Calculated properties

We ran HSE06 + one-dimensional multiphonon theory on a missing Ga atom adjacent to a H interstitial defect (v_Ga–H_i) in β-Ga2O3 [No. 12] (Ga site with O coordination number 4 and average bond distance 1.84 Å, supercell moment 2 μB for charge 0, 1 μB for charge -1, metastable atomic arrangement for charge 0) (remark: one charge is never the lowest (negative U); the spin is unsure; the carrier changes its orbital on the way; from an extrapolated curve; other routes probably dominate; such values missed their lab check badly, and real capture can be far faster) and found that its direct multiphonon capture cross-section at 300 K (electron capture at charge 0) is 7.9e-23 cm², its direct multiphonon capture cross-section at 150 K (electron capture at charge 0) is 8.9e-24 cm², its direct multiphonon capture cross-section at 450 K (electron capture at charge 0) is 5.4e-22 cm², its direct multiphonon capture coefficient at 300 K (electron capture at charge 0) is 1.8e-15 cm³/s and its activation energy of the capture cross-section near 300 K (electron capture at charge 0) is 0.11 eV.
When Pd on the Ti site (Pd_Ti) in Ti3SiC2 [No. 194] (energetically preferred site among the inequivalent ones) is calculated with PBEsol on r2SCAN geometries (remark: not checked against measurements), the solution energy (against bulk Pd and bulk Ti) is 2.95 eV.
When the 16 O atoms (those within 4 Å of the defect) at an O vacancy holding two H (charge 0; as two H on metals; the missing O was bonded to 2 Ga and 2 Zn; nearest metals Zn at 1.9 Å, Ga at 2.0 Å, Ga at 2.1 Å, Zn at 2.4 Å and Zn at 3.4 Å) in amorphous In-Ga-Zn-O (In:Ga:Zn = 1:3:2) is calculated with r²SCAN (remark: not checked against measurements; a learned potential made the glass), the mean initial-state O 1s binding-energy shift (relative to the same atoms without the defect) is 0.01 eV.
We ran r²SCAN on diffusion of the interstitial N along the coincidence interface of C54 TiSi2(001) with Ti-terminated TiN(111) (lattice-matched with 7:19 surface cells at a relative rotation of 4.2°, TiN lattice strained -3.1% and -3.6%, lattice parameters ordered a < b < c) (remark: this method missed its lab check; an idealized interface; the host has moments that may be an artifact; not relaxed in its magnetic state; the interface was relaxed in a higher electronic state) and found that its segregation energy from the same defect in bulk TiSi2 (negative if bound) is -2.38 eV.
We ran HSE06 on substitutional As adjacent to substitutional Mg (As_C–Mg_C) in C [No. 227] (charge 0, spin 1/2, about C3v symmetry, nucleus: C with 4 C at 1.54 to 1.57 Å, 3.4 Å from the atom with the most spin, mean of 3 alike) and found that its isotropic ¹³C hyperfine coupling a is 10.2 MHz, its axial ¹³C hyperfine coupling b (A∥ = a + 2b) is 0.67 MHz, its net spin on the atom (in its Voronoi cell) is 0.006 electrons, its net s spin on the atom (in its PAW sphere) is 0.001 electrons and its net p spin on the atom (in its PAW sphere) is 0.003 electrons.
We ran r2SCAN on HSE06 geometries on Rh on Mg's site in MgO [Fm-3m] (charge 0, spin 1/2, about D4h symmetry, nucleus: O with 5 Mg at 1.98 to 2.09 Å and 1 Rh at 2.28 Å, 2.28 Å from the atom with the most spin, mean of 2 alike) and found that its quadrupole coupling eQVzz/h of ¹⁷O is -1.09 MHz and its net spin on the atom (in its Voronoi cell) is 0.096 electrons.
We ran RPBE + defect scattering theory on C at a vacancy of Cu near Cu on Al's site in Cu2Al3 [No. 164] (replacing one 1a Al atom) (remark: not checked against measurements; may depend on the cell's size) and found that its residual resistivity in the dilute limit (averaged over directions) is 30.6 μΩ cm per at.%.
When N on the O site adjacent to N on the O site (N_O–N_O) in InGaZnO4 [No. 10] (Ga and Zn ordered in rows, charge -1, spin 1/2, on the O site with 2 Ga and 2 Zn at a mean 2.03 Å and the O site with 2 Ga and 2 Zn at a mean 2.03 Å, about C1 symmetry, nucleus: Ga with 4 O at 1.87 to 2.19 Å and 1 N at 1.91 Å, 1.91 Å from the atom with the most spin) is calculated with HSE06 (remark: the isotropic part lacks core polarization), the isotropic ⁶⁹Ga hyperfine coupling a is -129 MHz and the axial ⁶⁹Ga hyperfine coupling b (A∥ = a + 2b) is 1.70 MHz.
We ran ωB97M-V//r2SCAN+rVV10 on the ligand transfer F* + SOCl2 → Cl* + SOFCl, which hands Cl to a top Zr atom (originally bonded to 6 F) on β-ZrF4(100) (1.54 nm² cell) (remark: r2SCAN+rVV10 missed its lab check on barriers; a higher saddle may lie on the way; a lower path may exist) and found that its activation barrier (from the adsorbed state) is 1.40 eV, its transition-state energy (relative to the separated reactants) is 0.20 eV, its reverse barrier (from the adsorbed products) is 0.48 eV and its overall barrier (largest rise from any state to a later one, desorption included) is 1.40 eV.
We ran DD-r2SCAN on F on Te's site in zinc-blende CdTe [F-43m] (in its lowest form at each charge) (remark: not checked against measurements) and found that its lowest principal value of the elastic dipole (positive if it expands the crystal) (charge +1, Fermi level at the valence band top) is -1.7 eV, its middle principal value of the elastic dipole (positive if it expands the crystal) (charge +1, Fermi level at the valence band top) is 2.4 eV and its highest principal value of the elastic dipole (positive if it expands the crystal) (charge +1, Fermi level at the valence band top) is 3.1 eV.
When GaEt3 adsorbed on fluorinated rutile SnO2(110), with 4.7 terminal F and 4.7 bridging F per nm² (coverage 0.78 per nm², reacted: split into GaC4H10 (on F) and C2H5 (on F), 1 Ga-C bond opened) is calculated with r2SCAN+rVV10 (remark: not checked against measurements; electrons probably enter the slab's conduction band, so it's sensitive to the cell and method; depends on the slab's thickness; other products may be lower), the reactive adsorption energy from the gas (negative if exothermic) is -2.52 eV.
When S on the O site adjacent to W on the Hf site (S_O–W_Hf) in monoclinic HfO2 [No. 14] (charge 0, spin 1, on the O site with 3 Hf at a mean 2.08 Å, about C1 symmetry, nucleus: Hf with 6 O at 2.03 to 2.25 Å and 1 S at 2.53 Å, 3.49 Å from the atom with the most spin) is calculated with r2SCAN on HSE06 geometries, the net spin on the atom (in its Voronoi cell) is 0.012 electrons.